Compound  System  Theory  Remark  Result
reaction Mo(CH2CHCH2)Cp(CO)2* → MoCp(CO)2* + CH2CHCH2* on Mo(110) precovered with 11.4 H per nm²  1.75 nm² surface supercell  harmonic transition-state theory on rev-vdW-DF2  this method missed its lab check on clean surfaces' barriers; an adsorbed state may be short-lived; the path may rise further; only an estimate, as no saddle converged; may be too fast, as any rise to the separated fragments isn't counted  log10 k_fwd (s⁻¹) at 200 °C 11.2; log10 k_fwd (s⁻¹) at 300 °C 11.6; log10 k_fwd (s⁻¹) at 400 °C 11.9
decomposition of surface-bound SiHOC(CH3)(CHC(CH3)(O)) to adsorbed acetylacetonate and adsorbed SiH on ruthenium (10-11)  acac: acetylacetonate  harmonic transition-state theory on RPBE//rev-vdW-DF2  -  log10 k_fwd (s⁻¹) at 200 °C 9.1; log10 k_fwd (s⁻¹) at 300 °C 9.7; log10 k_fwd (s⁻¹) at 400 °C 10.2; base-10 logarithm of the per-site reverse rate constant in s⁻¹ at 300 °C and unit coverages 2.6